{"formula": "Mg monomer on Au(111)", "xc": "RPBE", "remark": "the same calculation in r2SCAN+rVV10 missed its lab check on metal adatoms", "adsorption energy from the free atom (negative if bound) [eV]": -1.529}
{"formula": "Hf monomer on Re(0001)", "xc": "GGA-PBEsol", "remark": "the same calculation in r2SCAN+rVV10 missed its lab check on metal adatoms", "adsorption energy from the free atom (negative if bound) [eV]": -7.196}
{"formula": "single tungsten adatom on Cu(111) whose surface layer is a quarter Co", "xc": "r²SCAN+rVV10", "remark": "this method missed its lab check on metal adatoms; the adatom is metastable, as it's lower once it enters or rearranges the surface; the added element's arrangement is assumed", "adsorption energy from the free atom (negative if bound) [eV]": -3.934}
{"formula": "a single Ni adatom on Ti(0001) under 3% of biaxial compression", "xc": "RPBE", "remark": "the same calculation in r2SCAN+rVV10 missed its lab check on metal adatoms; probably depends on the cell's size; the clean slab's structure differs between functionals", "adsorption energy from the free atom (negative if bound) [eV]": -4.431}
{"formula": "single Ge adatom on one-layer WS₂", "xc": "GGA-PBEsol", "remark": "not checked against measurements", "adsorption energy from the free atom (negative if bound) [eV]": -1.220}
{"formula": "Os monomer on Hf(0001)", "xc": "GGA-PBEsol", "remark": "the same calculation in r2SCAN+rVV10 missed its lab check on metal adatoms", "adsorption energy from the free atom (negative if bound) [eV]": -8.797}
{"formula": "single tungsten adatom on Al(111) whose surface layer is a quarter Ge", "xc": "RPBE", "remark": "the same calculation in r2SCAN+rVV10 missed its lab check on metal adatoms; the adatom is metastable, as it's lower once it enters or rearranges the surface; functionals disagree on its spin; the added element's arrangement is assumed", "adsorption energy from the free atom (negative if bound) [eV]": -3.922}
{"formula": "single Re adatom on one-layer MoS₂", "xc": "HSE06+D3(BJ)//r²SCAN+rVV10", "remark": "the same calculation in r2SCAN+rVV10 missed its lab check on metal adatoms; the adatom is metastable, as it's lower once it enters or rearranges the surface", "adsorption energy from the free atom (negative if bound) [eV]": -1.769}
{"formula": "single Mn adatom on one-layer MoSe₂", "xc": "rev-vdW-DF2", "remark": "the same calculation in r2SCAN+rVV10 missed its lab check on metal adatoms; a closer site of lower spin may have been missed", "adsorption energy from the free atom (negative if bound) [eV]": -0.731}
{"formula": "single Na adatom on diamond(111) passivated by one H per top-layer C atom", "xc": "r²SCAN+rVV10", "remark": "this method missed its lab check on metal adatoms", "adsorption energy from the free atom (negative if bound) [eV]": -0.166}
{"formula": "single Zn adatom on Si(100)-(2×1):H (1 H per Si dimer atom)", "xc": "rev-vdW-DF2", "remark": "the same calculation in r2SCAN+rVV10 missed its lab check on metal adatoms", "adsorption energy from the free atom (negative if bound) [eV]": -0.157}
{"formula": "a single Co adatom on Ta(110) with Pt in a quarter of its top layer", "xc": "GGA-PBEsol", "remark": "the same calculation in r2SCAN+rVV10 missed its lab check on metal adatoms; the added element's arrangement is assumed", "adsorption energy from the free atom (negative if bound) [eV]": -5.214}
{"formula": "a single Co adatom on Ru(0001) with Sb in a quarter of its top layer", "xc": "GGA-PBEsol", "remark": "the same calculation in r2SCAN+rVV10 missed its lab check on metal adatoms; the added element's arrangement is assumed", "adsorption energy from the free atom (negative if bound) [eV]": -4.295}
{"formula": "Ti monomer on Zn(0001)", "xc": "RPBE", "remark": "the same calculation in r2SCAN+rVV10 missed its lab check on metal adatoms; functionals disagree on its spin", "adsorption energy from the free atom (negative if bound) [eV]": -2.552}
{"formula": "isolated Zr adatom on clean β-Mo₂N(001)", "xc": "r²SCAN+rVV10", "remark": "this method missed its lab check on metal adatoms; the slab's magnetism may be an artefact", "adsorption energy from the free atom (negative if bound) [eV]": -5.444}
{"formula": "single Al adatom on unpassivated W-terminated WC(0001)", "xc": "RPBE", "remark": "the same calculation in r2SCAN+rVV10 missed its lab check on metal adatoms", "adsorption energy from the free atom (negative if bound) [eV]": -2.798}